{"compound": "WO3(001) on triclinic HfZrO4(001) [baddeleyite (001)]", "method": "r2SCAN+rVV10", "separation work [J/m²]": 1.08, "minimum atom–atom distance between film and substrate [Å]": 2.09, "interfacial dipole [eV]": -0.392}
{"compound": "Pnma NaMgF3(010) on I41/a SrZnF4(001)", "method": "r2SCAN+rVV10", "separation work [J/m²]": 1.30, "minimum atom–atom distance between film and substrate [Å]": 1.98, "interfacial dipole [eV]": -0.597}